At the DFT (PBEsol) level, tetragonal (P42/nmc) ZrO2 with V on 12.5% of the cation sites and compensating vacancies on 3.12% of the cation sites (stress-free, one quasi-random Zr27V4O64 cell) (remark: not checked against measurements; the tetragonal cell is distorted, and is tetragonal only on average) shows an ε∞ (mean) of 5.71.
At the r2SCAN on HSE06 geometries level, copper at a substitutional site (Cu_C) in cubic carbon (Fd-3m, cubic) (charge -2, spin 1/2, about Cs symmetry, nucleus: C with 3 C at 1.48 to 1.50 Å and 1 Cu at 1.78 Å, 1.78 Å from the atom with the most spin, mean of 2 alike) (remark: in a test radical the isotropic part was over 25% off the all-electron value) shows an A_iso(¹³C) of 7.68 MHz and a ¹³C anisotropic hyperfine parameter b (A∥ = a + 2b) of 7.87 MHz.
According to HSE06 hybrid DFT, an interstitial tantalum atom (Ta_i) in 4H-silicon carbide (net spin moment: 0 μB for charge +1, 1 μB for charge 0) (remark: a lower electronic state was found; such energies were too low in their lab check) has an Eem^vert (e⁻ capture, initial q = +1) of 0.32 eV, an E_opt (vertical), electron photoionization to the conduction band from charge 0 of 1.33 eV, a vertical emission energy for radiative capture of a hole by the defect in charge state 0 of 1.81 eV and a vertical photoionization energy for hole emission from charge state +1 of 2.82 eV.
According to ωB97M-V/SMD//B3LYP-D4, the aqueous cleavage of the Si-H bond of Si(SiH3)(CH3)(OH)-H (a cluster model of silicon with carbon) by F⁻ (3 further explicit waters, etchant at 1 mol/L, associative path) (remark: this method missed its lab check) has an electronic energy of the reactant complex relative to the isolated reactants of -43.3 kJ mol⁻¹, an Eel(TS1, Si-F formation) − Eel(separated reactants) of -14.5 kJ mol⁻¹, an electronic energy of the first intermediate (adduct) relative to the separated reactants of -25.5 kJ mol⁻¹, a ΔE_elec of the Si–H bond-breaking transition state TS2 vs. separated reactants of 21.3 kJ mol⁻¹, an INT2 electronic energy relative to infinitely separated reactants (bond broken, new substituent on the central atom) of 11.6 kJ mol⁻¹ and an electronic energy of the third saddle point (H transfer) relative to the separated-reactant limit of 16.8 kJ mol⁻¹.
According to HSE06 hybrid DFT, interstitial B inside the layer in free-standing monolayer 2H-MoSe2 (remark: such sites, shapes and spins missed their lab check) has a total spin magnetization for charge state -1 of 0.0 Bohr magnetons, a d_min(B–Mo) in charge state -1 of 2.14 Å and a Bader charge of B for the defect in charge state -1 of 0.07 e.
At the r2SCAN+rVV10 level, a shorted capacitor of polar (Pca21) Hf0.5Zr0.5O2 (001) between Ti-ended TiN(111) electrodes (8 cation planes thick, ordered alloy, at -2% biaxial strain, rock-salt TiN strained to fit the film, abrupt single-domain model, polarization counted from cubic fluorite, at the interface that the polarization points toward) (remark: not checked against measurements; the film reconstructed here) shows a 2D density of Hf(film)···Ti(electrode) close contacts of 14.5 per nm², a shortest distance from a film hafnium atom to an electrode titanium atom of 2.90 Å and a mean contact distance between the film's hafnium and the electrode's titanium atoms of 3.33 Å.
According to r2SCAN-D4//ωB97X-D3(BJ), gas-phase Ir(OAc)⁺ production via e⁻ + Ir(OAc)2 → Ir(OAc)⁺ + OAc + 2e⁻ (remark: not checked against measurements) has a thermochemical threshold Eth(0 K) of 12.56 eV.
At the ωB97M-V//ωB97X-D3(BJ) level, the product complex of the gas-phase protolysis Pt(CH2CHCH2)2 + HCOOH → Pt(CH2CHCH2)(HCOO) + CH3CHCH2 (singlet) (remark: not checked against measurements) shows a H(298 K) − ΣH(free reactants, 298 K) of -61.1 kJ mol⁻¹.